Relaxed structures from a DFT study of Zn on Si's site near the interface of amorphous SiO2 on amorphous InGaZnO4

They can include metastable forms and reference structures, such as a clean host or a free molecule. Learned potentials proposed many of the starting structures, and made any amorphous part.

A periodic cell (Ga20In20O150Si34Zn21, charge +2), relaxed in r2SCAN:
245
Lattice="11 0 0 0 11 0 0 0 26.3236" pbc="T T T"
O 4.352 3.893 0.015
O 6.739 4.534 0.073
Si 9.014 10.054 0.192
O 6.412 1.913 0.311
O 1.878 0.089 0.409
O 1.287 7.564 0.588
Ga 6.153 0.148 0.684
Zn 8.549 2.204 0.689
Zn 0.294 5.74 0.697
In 5.083 5.782 0.74
O 9.264 0.491 0.79
O 2.139 2.521 0.877
O 9.347 6.061 0.939
O 6.249 7.542 1.2
O 9.526 8.909 1.263
Ga 0.279 8.562 1.848
Zn 2.805 3.921 2.126
In 8.205 7.25 2.092
O 8.895 3.299 2.238
O 0.929 4.702 2.271
O 6.103 10.632 2.432
In 1.905 0.99 2.455
O 3.309 8.185 2.53
Zn 5.163 8.862 2.52
O 4.321 5.201 2.6
Ga 10.58 3.529 2.897
O 0.922 9.936 2.91
O 5.959 2.701 3.148
O 10.788 7.3 3.129
O 0.19 1.83 3.177
O 3.496 10.884 3.195
Zn 7.827 2.384 3.537
O 3.015 2.569 3.54
Ga 5.643 4.415 3.724
Ga 2.541 9.386 3.694
O 7.103 5.598 3.807
Zn 3.828 6.788 3.779
O 8.07 8.463 3.762
Zn 7.432 10.26 3.891
In 4.997 1.056 4.006
Zn 0.734 5.817 4.057
O 8.548 0.776 4.333
O 5.237 8.038 4.39
O 10.37 4.386 4.576
In 10.636 0.629 4.784
In 9.911 8.147 4.825
O 2.453 6.08 4.892
Zn 6.861 7.305 5.101
Ga 2.608 2.265 5.309
O 6.136 10.804 5.275
O 1.681 0.707 5.401
O 4.835 4.598 5.398
In 8.435 4.855 5.396
O 7.282 3.118 5.548
O 2.631 8.997 5.482
O 10.604 9.801 5.742
O 4.327 1.89 5.912
O 8.622 6.86 5.896
O 0.226 6.936 6.047
Zn 5.036 9.251 5.984
Ga 3.241 5.014 6.302
In 7.928 1.224 6.434
O 10.078 1.855 6.402
O 1.905 3.626 6.38
Ga 1.935 7.548 6.423
Zn 10.905 3.613 6.482
Ga 5.655 3.496 6.723
O 6.263 7.926 7.038
In 2.004 10.49 7.106
O 9.468 4.741 7.329
O 3.107 6.469 7.388
Ga 10.055 6.58 7.502
O 4.221 10.126 7.538
O 8.236 10.464 7.476
O 6.156 1.817 7.632
O 6.632 4.895 7.641
Zn 10.105 9.771 7.645
Ga 4.523 0.944 7.67
O 4.048 3.932 7.887
O 1.587 8.62 8.036
Ga 7.569 8.822 7.962
O 2.755 1.279 8.136
O 9.271 8.082 8.274
Zn 10.354 1.608 8.435
Ga 2.406 3.046 8.426
Zn 5.696 6.584 8.406
O 0.369 10.969 8.443
O 8.492 2.215 8.519
Ga 7.98 4.035 8.632
O 0.428 6.111 8.744
O 0.553 3.224 8.768
In 2.307 7 9.341
Ga 6.81 1.505 9.455
O 4.363 7.647 9.5
O 6.876 9.133 9.65
O 5.029 0.721 9.682
Ga 10.794 4.668 9.677
In 4.773 9.623 9.739
Zn 4.842 4.131 9.838
O 8.96 4.929 9.948
O 6.623 3.336 9.951
Zn 0.954 9.716 9.966
O 3.133 3.062 10.225
O 6.289 6.132 10.441
O 3.5 5.584 10.591
O 2.853 10.15 10.731
O 7.652 0.756 10.911
In 8.381 9.728 10.939
O 10.335 10.414 10.853
In 3.143 1.158 10.976
O 1.392 8.04 11.029
Ga 7.942 5.885 11.227
O 0.554 5.011 11.328
Ga 4.777 6.77 11.319
O 9.791 2.568 11.448
Zn 2.379 4.295 11.53
O 8.985 7.338 11.667
In 7.765 2.717 11.847
Ga 10.608 0.954 11.863
O 1.3 1.67 11.99
O 4.784 8.537 12.028
In 0.136 6.959 12.308
O 5.732 2.566 12.384
Zn 10.634 3.869 12.635
O 7.611 4.704 12.612
In 2.712 8.969 12.688
O 7.598 9.54 12.859
O 3.621 1.136 13.052
O 4.528 5.786 13.167
O 9.945 0.096 13.431
O 2.155 6.927 13.402
O 2.426 4.217 13.476
Zn 8.531 7.945 13.541
Ga 5.785 9.243 13.511
Si 5.113 1.582 13.551
O 5.954 0.195 13.698
O 10.276 5.543 13.654
O 10.424 8.43 13.696
O 1.4 10.204 13.718
Zn 7.933 0.263 13.781
In 5.935 4.272 13.88
Si 3.053 5.675 13.927
In 1.949 2.074 14.027
O 8.252 2.162 14.057
Si 10.875 9.924 14.134
O 10.902 2.72 14.167
O 6.672 7.759 14.362
O 4.099 9.27 14.464
O 5.024 2.6 14.783
Si 9.514 2.591 15.006
Si 9.795 5.501 15.185
O 8.67 6.66 15.446
O 9.175 4.074 15.592
O 6.314 5.334 15.551
O 3.193 5.677 15.584
Si 7.01 6.751 15.602
O 10.491 10.073 15.718
O 2.134 2.125 16.029
Si 4.085 9.732 16.029
O 0.116 5.777 16.126
O 9.788 1.597 16.252
O 5.479 10.511 16.269
O 8.005 10.766 16.415
O 2.829 10.629 16.472
Si 9.604 0.041 16.651
Si 3.639 5.189 17.04
O 6.64 7.451 17.009
O 4.159 8.454 17.006
Si 6.61 0.214 17.15
O 6.393 1.82 17.144
O 4.379 3.805 17.076
Si 2.56 1.087 17.161
Si 0.464 5.655 17.661
Si 5.119 2.573 17.818
Si 5.256 7.604 17.825
O 3.916 1.499 17.995
O 2.077 4.991 17.995
O 4.433 6.202 18.004
O 10.026 10.796 18.185
O 1.389 0.981 18.284
O 0.579 7.111 18.337
O 10.476 4.652 18.443
O 6.574 10.711 18.688
Si 0.023 0.71 19.081
O 5.749 3.183 19.197
O 5.748 8.259 19.221
O 10.168 2.08 19.357
O 2.652 8.356 19.541
Si 10.475 3.608 19.706
Si 1.294 7.51 19.737
Si 2.142 4.67 19.756
Si 5.942 9.769 19.829
O 3.532 4.059 20.088
O 1.034 3.606 20.169
O 4.427 10.169 20.284
Si 5.111 3.971 20.443
O 1.755 6.084 20.412
O 0.362 10.984 20.48
O 5.586 5.501 20.641
O 0.304 8.343 20.692
O 9.492 4.205 20.842
Si 3.469 8.985 20.818
O 6.826 9.854 21.166
Si 0.724 9.743 21.443
O 4.313 7.784 21.529
O 5.272 3.101 21.783
Si 5.383 6.588 21.848
O 2.318 9.626 21.772
O 6.903 7.123 22.104
Si 9.065 3.958 22.382
O 7.798 2.98 22.452
Si 6.782 10.359 22.721
O 6.199 0.873 22.802
Si 6.307 2.47 22.848
O 2.497 3.157 22.776
O 10.93 9.899 22.824
O 9.193 7.969 23.141
O 10.355 3.37 23.169
O 8.658 5.366 23.176
O 4.908 5.82 23.173
Si 8 6.899 23.241
O 8.348 10.478 23.152
Si 9.557 9.503 23.557
O 5.943 9.375 23.675
Zn 3.251 5.741 23.833
O 2.591 3.707 23.867
O 5.902 3.019 24.311
O 1.881 6.625 24.604
Si 10.511 3.276 24.792
O 7.419 6.901 24.78
O 3.045 1.004 24.924
O 0.527 2.051 25.135
O 2.569 9.191 25.118
O 9.791 9.65 25.148
O 8.979 3.072 25.343
O 10.88 4.716 25.42
In 5.972 8.419 25.468
In 8.557 5.19 25.61
Si 2.421 7.663 25.687
Si 3.139 10.559 25.724
Si 1.86 1.617 25.914
Si 5.786 3.264 25.898
O 4.033 7.26 25.972
O 7.366 9.909 26.272
O 4.632 10.28 26.305

A periodic cell (Ga20In20O150Si34Zn21, charge +2), relaxed in r2SCAN:
245
Lattice="11 0 0 0 11 0 0 0 26.3236" pbc="T T T"
O 7.395 9.973 -0.001
O 6.854 4.512 0.157
Si 9.056 10.132 0.155
O 6.35 1.942 0.34
Zn 0.476 5.747 0.438
Zn 8.583 2.271 0.643
Ga 6.103 0.165 0.688
O 9.346 0.588 0.672
O 2.295 2.453 0.655
O 9.509 6.124 0.846
O 1.417 7.596 0.799
O 1.997 10.476 0.848
In 5.362 5.847 0.917
O 6.469 7.611 1.315
O 9.659 9.071 1.275
Ga 0.429 8.735 1.874
In 8.508 7.384 2.049
Zn 2.826 3.945 2.05
O 0.975 4.7 2.137
O 8.949 3.32 2.217
In 1.985 1.001 2.271
O 6.119 10.664 2.456
O 4.376 5.203 2.628
Zn 5.275 8.844 2.554
O 3.387 8.266 2.657
Ga 10.656 3.528 2.83
O 0.297 1.838 3.113
O 10.754 7.368 3.092
O 6.005 2.701 3.163
O 0.861 9.948 3.211
O 3.5 10.979 3.326
Zn 7.884 2.402 3.51
O 3.027 2.612 3.457
Ga 5.659 4.39 3.784
Zn 3.856 6.796 3.815
O 8.124 8.476 3.786
Ga 2.578 9.484 3.796
O 7.104 5.566 3.898
Zn 0.77 5.866 3.898
Zn 7.511 10.274 3.861
In 5.092 1.042 4.034
O 8.621 0.791 4.289
O 5.3 8.016 4.425
O 10.447 4.408 4.512
In 10.73 0.595 4.704
In 9.986 8.192 4.844
O 2.441 6.08 4.865
Zn 6.939 7.292 5.094
Ga 2.651 2.251 5.221
O 6.248 10.793 5.301
O 4.831 4.583 5.432
In 8.506 4.834 5.369
O 1.704 0.729 5.476
O 7.32 3.11 5.559
O 2.694 9.009 5.564
O 10.535 9.859 5.823
O 4.35 1.876 5.905
O 8.684 6.852 5.882
Zn 5.097 9.251 6.004
O 0.258 6.986 6.075
O 10.121 1.853 6.348
Ga 3.223 5.006 6.282
In 7.975 1.203 6.398
O 1.951 3.59 6.355
Zn 10.961 3.615 6.402
Ga 1.955 7.566 6.461
Ga 5.685 3.499 6.745
O 6.318 7.909 7.028
In 2.049 10.51 7.152
O 9.526 4.734 7.308
O 3.103 6.448 7.387
Ga 10.072 6.593 7.497
O 6.198 1.82 7.625
O 4.283 10.125 7.55
O 8.2 10.529 7.623
Ga 4.573 0.943 7.683
O 6.663 4.894 7.662
Zn 10.086 9.83 7.708
O 4.082 3.93 7.911
Ga 7.586 8.829 7.986
O 1.634 8.646 8.107
O 2.817 1.262 8.216
O 9.291 8.1 8.277
Zn 10.412 1.65 8.372
Ga 2.458 3.043 8.431
Zn 5.726 6.567 8.414
O 0.398 0 8.476
O 8.551 2.217 8.498
Ga 8.019 4.021 8.623
O 0.611 3.236 8.765
O 0.438 6.137 8.756
Ga 6.895 1.451 9.424
In 2.335 6.976 9.359
O 4.396 7.623 9.493
O 5.102 0.689 9.688
Ga 10.822 4.672 9.658
O 6.889 9.041 9.686
In 4.802 9.601 9.752
O 6.681 3.285 9.948
Zn 4.898 4.106 9.856
O 8.985 4.938 9.934
Zn 0.986 9.673 9.951
O 3.183 3.058 10.247
O 6.272 6.056 10.46
O 3.491 5.583 10.608
O 2.88 10.127 10.733
O 10.361 10.346 10.838
O 7.715 0.702 10.906
In 3.16 1.139 10.944
O 1.41 8.026 11.05
In 8.409 9.636 10.961
Ga 7.947 5.858 11.224
O 0.568 4.996 11.321
Ga 4.779 6.743 11.338
O 9.802 2.544 11.418
Zn 2.396 4.274 11.54
O 8.965 7.332 11.668
Ga 10.61 0.92 11.814
In 7.777 2.687 11.836
O 1.304 1.629 11.96
O 4.783 8.505 12.048
In 0.15 6.938 12.312
O 5.743 2.541 12.378
Zn 10.645 3.844 12.608
O 7.624 4.676 12.609
In 2.71 8.958 12.709
O 7.596 9.499 12.881
O 3.623 1.117 13.034
O 4.525 5.751 13.181
O 9.934 0.072 13.383
O 2.157 6.901 13.414
Si 5.113 1.554 13.54
O 2.418 4.187 13.484
Ga 5.771 9.217 13.535
O 10.252 5.523 13.619
Zn 8.523 7.906 13.573
O 5.953 0.166 13.678
O 10.421 8.411 13.68
O 1.385 10.199 13.733
Zn 7.929 0.238 13.761
In 5.95 4.25 13.881
Si 3.048 5.643 13.942
In 1.934 2.022 14.008
O 8.245 2.137 14.033
O 10.895 2.697 14.141
Si 10.853 9.91 14.119
O 6.645 7.746 14.401
O 4.077 9.27 14.48
O 5.044 2.573 14.773
Si 9.508 2.573 14.981
Si 9.785 5.484 15.155
O 8.657 6.645 15.422
O 9.165 4.057 15.56
O 6.319 5.3 15.557
O 3.182 5.647 15.597
Si 6.994 6.724 15.626
O 10.414 10.054 15.688
O 2.134 2.077 16.006
O 0.113 5.774 16.073
Si 4.06 9.726 16.052
O 9.775 1.581 16.224
O 5.422 10.566 16.263
O 7.946 10.794 16.405
O 2.783 10.583 16.52
Si 9.551 0.034 16.633
O 4.19 8.442 17.011
O 4.341 3.78 17.106
Si 3.594 5.163 17.067
O 6.637 7.392 17.051
Si 6.56 0.223 17.174
Si 2.516 1.061 17.176
O 6.345 1.828 17.24
Si 0.433 5.67 17.619
Si 5.054 2.564 17.904
Si 5.245 7.568 17.859
O 3.856 1.477 18.032
O 2.019 4.977 17.985
O 4.393 6.181 18.022
O 9.972 10.788 18.164
O 1.315 0.997 18.27
O 0.561 7.134 18.273
O 10.401 4.688 18.369
O 6.536 10.65 18.684
Si 10.938 0.742 19.057
O 10.061 2.109 19.268
O 5.638 3.185 19.299
O 5.721 8.213 19.262
O 2.625 8.359 19.525
Si 10.343 3.642 19.631
Si 1.252 7.532 19.689
Si 2.021 4.663 19.767
Si 5.91 9.73 19.851
O 3.371 3.962 20.089
O 0.875 3.637 20.16
O 4.4 10.146 20.294
O 1.67 6.101 20.374
O 0.245 0.043 20.475
Si 4.923 3.933 20.539
O 0.247 8.389 20.606
O 9.32 4.25 20.723
O 5.316 5.465 20.816
Si 3.401 8.994 20.829
O 6.803 9.862 21.178
Si 0.647 9.777 21.392
O 4.173 7.802 21.607
O 2.237 9.696 21.715
O 5.057 3.043 21.87
Si 5.155 6.566 22.023
O 6.7 7.093 22.165
O 7.631 3.031 22.312
Si 8.911 3.993 22.266
Si 6.768 10.38 22.729
O 6.136 0.873 22.838
Si 6.209 2.469 22.839
O 10.869 9.859 22.786
O 10.184 3.331 23.018
O 2.25 3.013 23.113
O 8.554 5.389 23.094
O 9.038 8.003 23.07
O 8.336 10.561 23.128
Si 7.87 6.907 23.222
O 4.701 5.896 23.389
Si 9.487 9.507 23.513
O 6 9.368 23.7
O 5.924 3.064 24.322
O 2.7 3.23 24.352
Si 10.385 3.283 24.632
Zn 3.571 5.078 24.575
O 7.386 6.892 24.801
O 2.751 0.684 25.001
O 0.442 2.127 25.061
O 9.732 9.602 25.106
O 10.755 4.752 25.206
O 2.641 8.95 25.168
O 8.882 3.086 25.254
O 2.157 6.108 25.338
Si 1.998 2.035 25.455
In 5.995 8.475 25.514
In 8.612 5.253 25.574
Si 5.86 3.315 25.904
Si 3.007 10.349 25.923
Si 2.609 7.523 25.963
O 4.441 4.089 26.236
O 4.249 7.313 26.23
O 4.63 10.261 26.297

A periodic cell (Ga20In20O150Si34Zn21, charge +1, net moment 1 μB), relaxed in r2SCAN:
245
Lattice="11 0 0 0 11 0 0 0 26.3236" pbc="T T T"
O 6.688 4.509 0.029
Si 9.51 10.017 0.037
O 10.189 0.445 0.158
Zn 9.644 2.168 0.245
O 7.841 9.98 0.156
O 3.697 4.366 0.388
Zn 0.51 5.922 0.486
O 6.977 1.854 0.64
Ga 6.477 0.107 0.726
O 1.528 7.657 0.68
In 5.266 5.852 0.77
O 1.836 2.418 0.858
O 9.588 6.098 0.87
O 6.699 7.4 0.971
O 10.041 9.054 1.246
O 3.125 10.614 1.206
O 9.355 3.121 1.886
In 8.602 7.571 1.865
Ga 0.787 8.653 2.115
Zn 2.79 4.06 2.163
O 0.998 4.87 2.238
In 2.041 1.011 2.359
O 5.944 10.798 2.441
O 4.336 5.449 2.642
Zn 4.338 9.556 2.66
Zn 7.843 2.349 2.759
Ga 10.757 3.63 2.903
O 2.516 8.497 3.044
O 6.052 2.898 3.135
O 0.736 10.378 3.086
O 10.762 7.457 3.177
O 3.21 2.611 3.459
O 0.617 2.14 3.574
O 8.052 8.556 3.634
Ga 5.558 4.551 3.767
Zn 3.632 7.033 3.758
Zn 7.336 10.321 3.787
O 3.485 10.982 3.761
O 7.014 5.666 3.87
O 8.494 0.918 3.988
Zn 0.679 5.957 4.021
In 5.073 1.312 4.057
O 5.059 8.307 4.225
Ga 2.094 9.901 4.336
O 10.273 4.516 4.51
In 10.523 0.673 4.63
Zn 6.725 7.423 4.823
O 2.365 6.145 4.926
In 9.763 8.179 4.859
Ga 2.454 2.197 5.145
O 6.198 10.972 5.284
O 4.733 4.648 5.434
In 8.323 4.907 5.351
O 1.608 0.58 5.527
O 7.137 3.221 5.71
O 10.519 9.857 5.679
O 2.573 9.009 5.832
O 4.177 1.935 5.945
O 8.454 6.93 5.887
Zn 4.962 9.366 5.934
O 0.091 6.993 6.109
In 7.782 1.276 6.269
O 9.927 1.881 6.291
O 1.797 3.558 6.281
Ga 3.099 4.993 6.259
Zn 10.788 3.646 6.358
Ga 1.786 7.522 6.557
Ga 5.56 3.564 6.765
O 6.142 8.008 6.935
O 9.341 4.771 7.299
In 1.978 10.495 7.346
O 8.155 10.546 7.387
O 2.896 6.367 7.461
Ga 9.909 6.612 7.533
Ga 4.457 1.018 7.646
Zn 10.008 9.858 7.579
O 4.226 10.197 7.577
O 6.069 1.863 7.693
O 6.456 4.936 7.808
Ga 7.469 8.899 7.839
O 3.92 3.922 7.876
O 9.157 8.162 8.25
O 1.47 8.618 8.235
O 2.72 1.274 8.314
Zn 10.239 1.651 8.312
Ga 2.303 3.064 8.401
Zn 5.64 6.684 8.37
O 0.251 0.027 8.455
O 8.412 2.248 8.561
Ga 7.901 4.053 8.611
O 0.463 3.25 8.698
O 0.27 6.156 8.801
In 2.223 6.946 9.413
Ga 6.771 1.497 9.487
O 4.293 7.668 9.475
O 6.805 9.185 9.56
Ga 10.723 4.651 9.684
In 4.717 9.64 9.738
O 5.006 0.722 9.788
Zn 4.776 4.148 9.754
O 6.534 3.317 10.044
O 8.889 4.906 9.951
Zn 0.841 9.606 9.97
O 3.046 3.088 10.213
O 6.291 6.242 10.432
O 3.49 5.584 10.561
O 2.769 10.109 10.717
In 3.037 1.135 10.808
O 10.223 10.309 10.793
In 8.296 9.605 10.904
O 7.651 0.765 10.983
O 1.359 8.004 11.109
Ga 7.918 5.925 11.196
O 0.548 4.986 11.303
Ga 4.752 6.793 11.281
O 9.815 2.603 11.419
Zn 2.407 4.297 11.552
Ga 10.465 0.899 11.699
O 8.972 7.351 11.665
In 7.803 2.781 11.82
O 1.2 1.491 11.885
O 4.738 8.552 12.025
In 0.134 6.894 12.351
O 5.714 2.619 12.507
O 7.598 4.743 12.584
Zn 10.805 3.799 12.675
In 2.667 8.968 12.696
O 7.538 9.473 12.848
O 3.577 1.085 12.928
O 4.526 5.814 13.06
O 9.893 0.074 13.34
O 2.391 4.259 13.445
O 2.16 6.961 13.444
Si 5.03 1.474 13.487
Ga 5.731 9.168 13.534
Zn 7.878 0.261 13.613
Zn 8.517 7.911 13.562
O 5.893 0.138 13.664
O 10.314 5.477 13.663
O 10.427 8.422 13.672
In 5.933 4.406 13.818
O 1.337 10.27 13.798
In 1.722 1.532 13.935
Si 3.065 5.677 13.893
O 8.213 2.141 13.983
Si 10.776 9.925 14.12
O 10.883 2.61 14.182
O 6.619 7.72 14.4
O 4.043 9.22 14.499
O 5.069 2.604 14.672
Si 9.457 2.551 14.974
Si 9.812 5.463 15.197
O 8.682 6.654 15.349
O 9.134 4.04 15.531
O 6.401 5.261 15.546
O 3.456 5.638 15.47
Si 7.036 6.707 15.616
O 10.307 10.064 15.672
O 2.332 1.839 15.806
Si 4.037 9.623 16.092
O 9.658 1.561 16.231
O 0.047 5.734 16.19
O 5.302 10.62 16.259
O 7.838 10.78 16.414
Si 9.436 0.015 16.645
O 2.698 10.365 16.593
O 4.396 3.65 17.002
Si 3.622 5.058 16.978
Si 2.462 0.908 17.097
O 6.722 7.346 17.053
O 4.294 8.369 17.054
Si 6.465 0.165 17.221
O 6.242 1.755 17.445
O 2.131 4.869 17.608
Si 0.619 5.441 17.664
O 4.51 6.02 17.938
Si 5.314 7.412 17.864
O 1.151 0.978 18.032
O 3.712 1.359 18.037
Si 4.88 2.478 17.991
O 9.868 10.727 18.168
O 10.637 4.418 18.449
O 0.628 6.854 18.446
O 6.486 10.444 18.655
Si 10.915 0.655 19.002
O 10.065 1.989 19.346
O 5.782 7.986 19.303
O 5.16 3.066 19.47
O 2.689 7.951 19.695
Si 10.381 3.505 19.752
Si 1.219 7.291 19.868
Si 5.95 9.515 19.851
O 4.439 9.902 20.304
O 0.441 10.977 20.358
O 0.248 8.381 20.551
O 0.713 3.451 20.665
O 9.199 4.103 20.701
Si 4.738 3.845 20.81
O 3.149 4.065 20.898
O 5.374 5.321 20.854
O 1.325 6.01 20.861
Si 3.458 8.757 20.89
O 6.914 9.691 21.121
Si 1.697 4.521 21.317
Si 0.74 9.723 21.325
O 2.306 9.549 21.709
O 4.261 7.655 21.756
O 5.104 2.958 22.109
Si 5.302 6.434 22.05
O 6.834 6.973 22.071
Si 8.912 3.883 22.279
O 7.689 2.875 22.468
O 6.193 0.677 22.711
O 10.956 9.897 22.708
Si 6.889 10.216 22.666
O 9.199 7.918 22.798
Si 6.273 2.255 22.949
O 10.232 3.323 23.028
O 1.578 4.508 22.979
O 8.65 5.31 23.043
Si 8.037 6.845 23.096
O 8.439 10.449 23.113
O 4.917 5.74 23.44
Si 9.612 9.377 23.396
O 6.19 9.161 23.635
Si 0.411 3.852 23.983
Zn 3.2 5.412 24.012
O 6.068 2.554 24.544
O 1.132 2.539 24.617
O 7.649 6.901 24.685
O 2.119 6.708 24.777
O 9.855 9.236 24.983
O 10.892 4.833 25.16
O 3.191 1.039 25.306
O 8.541 3.178 25.343
O 2.782 9.354 25.263
O 3.24 3.8 25.428
In 6.261 8.432 25.51
In 8.723 5.285 25.557
Si 2.345 2.367 25.664
Si 6.97 3.004 25.799
Si 2.669 7.798 25.79
O 5.177 10.363 25.966
Si 3.544 10.593 25.975
O 4.248 7.486 26.226

A periodic cell (Ga20In20O150Si34Zn21, charge +1, net moment 1 μB), relaxed in r2SCAN:
245
Lattice="11 0 0 0 11 0 0 0 26.3236" pbc="T T T"
O 6.771 4.54 0.02
O 7.585 9.889 0.135
O 4.732 10.205 0.057
Si 9.273 10.111 0.192
O 6.617 1.848 0.346
O 4.512 3.68 0.432
O 1.398 7.476 0.513
Zn 8.703 2.205 0.629
Ga 6.268 0.091 0.723
O 9.591 0.578 0.67
Zn 0.288 5.807 0.684
O 2.091 2.42 0.795
In 5.147 5.761 0.773
O 9.356 6.109 0.946
O 2.095 10.405 0.924
O 6.357 7.476 1.023
O 9.899 9.02 1.241
In 8.353 7.625 1.803
Ga 0.849 8.67 1.943
Zn 2.878 3.858 2.026
O 8.966 3.273 2.21
O 0.977 4.699 2.22
In 1.869 0.955 2.324
O 6.034 10.749 2.489
O 4.233 5.344 2.629
Zn 4.614 9.328 2.721
O 2.702 8.403 2.825
Ga 10.62 3.572 2.902
O 10.976 7.413 3.107
O 5.949 2.81 3.153
O 0.704 10.185 3.193
O 0.373 1.977 3.358
O 3.501 10.874 3.395
O 3.074 2.501 3.476
Zn 7.812 2.472 3.505
O 8.071 8.509 3.646
Ga 5.518 4.493 3.749
Zn 3.633 6.937 3.745
O 6.968 5.612 3.915
Zn 7.384 10.277 3.884
In 5.012 1.176 4.035
Zn 0.766 5.857 3.966
Ga 2.234 9.747 4.162
O 8.512 0.818 4.263
O 5.093 8.171 4.28
O 10.324 4.488 4.544
In 10.598 0.57 4.696
In 9.905 8.128 4.736
Zn 6.786 7.371 4.902
O 2.402 6.094 4.953
Ga 2.522 2.177 5.223
O 6.136 10.853 5.299
O 1.702 0.535 5.431
O 4.739 4.547 5.432
In 8.361 4.923 5.384
O 7.261 3.129 5.579
O 2.627 8.972 5.739
O 8.556 6.941 5.849
O 10.452 9.79 5.754
O 4.23 1.86 5.937
Zn 4.998 9.286 5.982
O 0.161 6.98 6.097
O 10.076 1.831 6.343
O 1.841 3.536 6.318
Ga 3.146 4.954 6.301
In 7.9 1.217 6.384
Zn 10.832 3.625 6.366
Ga 1.86 7.491 6.536
Ga 5.621 3.496 6.731
O 6.189 7.926 6.96
O 9.412 4.763 7.306
In 1.987 10.465 7.276
O 3.001 6.364 7.461
Ga 9.979 6.609 7.505
O 8.13 10.507 7.548
O 6.117 1.825 7.622
Zn 10.006 9.798 7.637
O 4.227 10.13 7.588
Ga 4.492 0.954 7.682
O 6.568 4.901 7.665
O 3.991 3.887 7.908
Ga 7.49 8.813 7.905
O 2.729 1.245 8.241
O 1.552 8.592 8.195
O 9.186 8.097 8.294
Zn 10.336 1.631 8.367
Zn 5.634 6.582 8.36
O 8.472 2.218 8.476
Ga 2.369 3.022 8.451
O 0.29 10.96 8.469
Ga 7.948 4.027 8.609
O 0.532 3.226 8.765
O 0.344 6.139 8.781
Ga 6.816 1.466 9.414
In 2.274 6.933 9.412
O 4.342 7.604 9.5
O 6.822 9.056 9.625
O 5.03 0.699 9.699
Ga 10.761 4.66 9.668
In 4.746 9.594 9.732
Zn 4.825 4.092 9.841
O 6.609 3.295 9.942
O 8.929 4.875 9.956
Zn 0.909 9.622 9.977
O 3.112 3.038 10.254
O 6.271 6.082 10.459
O 3.481 5.551 10.631
O 2.836 10.102 10.736
O 7.662 0.708 10.869
In 8.35 9.661 10.875
O 10.316 10.312 10.885
In 3.132 1.114 10.952
O 1.391 7.985 11.098
Ga 7.922 5.84 11.233
O 0.536 4.966 11.327
Ga 4.773 6.734 11.321
O 9.773 2.502 11.442
Zn 2.361 4.254 11.557
O 8.977 7.283 11.668
Ga 10.586 0.884 11.842
In 7.744 2.677 11.81
O 1.279 1.597 11.977
O 4.767 8.489 12.041
In 0.123 6.902 12.337
O 5.727 2.529 12.385
Zn 10.605 3.812 12.614
O 7.611 4.652 12.618
In 2.7 8.921 12.701
O 7.576 9.499 12.81
O 3.614 1.103 13.041
O 4.524 5.74 13.193
O 9.939 0.053 13.438
O 2.147 6.879 13.446
Si 5.105 1.544 13.548
O 2.417 4.172 13.498
Zn 8.518 7.924 13.518
Ga 5.78 9.205 13.502
O 10.255 5.482 13.65
O 5.946 0.154 13.684
Zn 7.926 0.227 13.719
O 10.407 8.383 13.71
O 1.391 10.156 13.737
In 5.938 4.226 13.887
In 1.928 2.019 14
O 8.241 2.118 14.048
Si 3.052 5.627 13.95
Si 10.863 9.877 14.139
O 10.891 2.68 14.157
O 6.692 7.74 14.377
O 4.105 9.228 14.475
O 5.032 2.551 14.79
Si 9.505 2.543 14.994
Si 9.791 5.448 15.185
O 8.678 6.61 15.464
O 9.17 4.022 15.596
O 6.312 5.306 15.552
O 3.196 5.629 15.609
Si 7.021 6.715 15.608
O 10.476 10.022 15.723
O 2.16 2.091 15.994
Si 4.093 9.706 16.033
O 0.131 5.726 16.1
O 9.791 1.551 16.239
O 5.465 10.524 16.265
O 7.992 10.741 16.41
O 2.818 10.582 16.466
Si 9.592 0 16.643
O 6.659 7.41 17.02
O 4.197 8.443 17.026
Si 2.556 1.051 17.131
O 4.386 3.777 17.125
Si 3.644 5.16 17.068
Si 6.607 0.2 17.152
O 6.392 1.806 17.187
Si 0.469 5.633 17.64
Si 5.282 7.577 17.842
Si 5.101 2.528 17.862
O 3.899 1.449 17.989
O 2.075 4.968 18.012
O 4.438 6.186 18.017
O 1.366 0.97 18.229
O 10.015 10.758 18.179
O 0.577 7.099 18.294
O 10.463 4.644 18.413
O 6.591 10.675 18.681
Si 0.014 0.7 19.044
O 5.79 8.228 19.236
O 10.15 2.065 19.291
O 5.677 3.09 19.279
O 2.656 8.322 19.501
Si 10.429 3.591 19.668
Si 1.277 7.51 19.7
Si 2.097 4.664 19.782
Si 5.961 9.749 19.834
O 0.976 3.605 20.177
O 3.484 4.075 20.168
O 4.432 10.137 20.242
O 0.391 0.011 20.445
O 1.695 6.088 20.404
Si 5.068 3.939 20.502
O 5.614 5.458 20.598
O 0.293 8.378 20.625
O 9.373 4.149 20.75
Si 3.474 8.955 20.777
O 6.825 9.887 21.177
Si 0.743 9.759 21.397
O 4.315 7.752 21.485
O 2.331 9.612 21.72
Si 5.421 6.575 21.784
O 5.191 3.115 21.872
O 6.916 7.168 22.015
Si 8.993 3.996 22.317
O 7.704 3.062 22.514
Si 6.825 10.406 22.731
O 6.191 0.895 22.824
O 10.96 9.944 22.771
Si 6.239 2.496 22.935
O 8.677 5.44 23.037
O 9.189 8.049 23.019
O 10.307 3.429 23.071
O 4.969 5.793 23.102
Si 8.026 6.952 23.149
O 8.398 10.572 23.113
Si 9.585 9.553 23.497
Zn 3.296 5.915 23.704
O 6.061 9.393 23.715
O 1.844 6.811 24.32
O 5.807 2.945 24.43
O 2.883 3.198 24.533
Si 10.479 3.378 24.692
O 7.486 6.932 24.696
O 0.539 2.189 25.004
O 2.737 4.427 25.028
O 2.711 9.143 25.095
O 9.845 9.639 25.076
O 2.891 0.779 25.165
O 8.971 3.129 25.279
O 10.814 4.827 25.338
In 6.026 8.416 25.481
Si 2.046 2.091 25.555
In 8.572 5.263 25.597
Si 2.44 7.612 25.56
O 4.021 7.089 25.888
Si 5.879 3.186 26.031
Si 3.115 10.399 25.998
